Calculations on the WRh2(010) surface (#62) (4.3 Å thick film) with PET-OMAD-S (machine-learned potential) yield a γ_surf of 2.5 J/m2. Calculations on the ordered PbS0.2Te0.8(110) surface (#12) (8.5 Å thick film) with GAM (remark: doubtful: it includes the strain energy of another functional's geometry) yield a γ_surf of 0.2 J/m2. Calculations on the Cu2Sb3(10-11) surface (#167) (8.4 Å thick film) with DFT-r2SCAN (remark: doubtful: it includes the strain energy of another functional's geometry) yield a γ_surf of 0.5 J/m2. Calculations on the (110) surface of VRh3Ga2 (P4/mmm) (6.0 Å film) with DFT-r2SCAN yield a γ_surf of 1.9 J/m2. Calculations on the (110) surface of TiNbRu2 (P4/mmm) (4.3 Å film) with DFT-PBEsol yield a γ_surf of 2.4 J/m2. With DFT (LDA), we obtain for the (100) surface of CaNiSb2 (P4/nmm) (4.3 Å film) (remark: doubtful: it includes the strain energy of another functional's geometry) a γ_surf of 0.7 J/m2. With BEEF-vdW, we obtain for the RbLuO2(11-20) surface (#194) (5.1 Å thick film) (remark: doubtful: it includes the strain energy of another functional's geometry) a γ_surf of 1.0 J/m2. With DFT-r2SCAN, we obtain for the (010) surface of Ga4N3As (Cm) (5.0 Å film) a γ_surf of 0.9 J/m2. With DFT-PBEsol, we obtain for the Hf2CN(110) surface (#129) (6.8 Å thick film) a γ_surf of 1.8 J/m2. Calculations on the (100) surface of BaFeSi3 (I4mm) (8.5 Å film) with HISS (remark: doubtful: it includes the strain energy of another functional's geometry) yield a γ_surf of -0.6 J/m2. With DFT-PBEsol, we obtain for the ordered AlP0.4As0.6(100) surface (#5) (8.8 Å thick film) a γ_surf of 1.5 J/m2. Calculations on the Ti2Fe(110) surface (#139) (6.3 Å thick film) with DFT (LDA) (remark: doubtful: it includes the strain energy of another functional's geometry) yield a γ_surf of 2.3 J/m2. With DFT-r2SCAN, we obtain for the Ca2Ir2GaAl(001) surface (#15) (6.2 Å thick film) a γ_surf of 1.2 J/m2. With r2SCAN+SOC, we obtain for the LiNbIrAl(110) surface (#216) (8.6 Å thick film) a γ_surf of 2.3 J/m2. Calculations on the CsLiSeO4(110) surface (#216) (5.8 Å thick film) with DFT-PBEsol yield a γ_surf of 0.2 J/m2. With r2SCAN+SOC, we obtain for the Ru4RhAl5(101) surface (#123) (8.7 Å thick film) (remark: doubtful: it includes the strain energy of another functional's geometry) a γ_surf of 2.7 J/m2.